{"compound": "WSi₂O₇", "space_group": "Pa3̄", "method": "r²SCAN", "net magnetic moment [μB per atom]": 0.0}
{"compound": "2H-WSe2", "space_group": "P63/mmc", "method": "r2SCAN+D4", "net magnetic moment [μB per atom]": 0.0}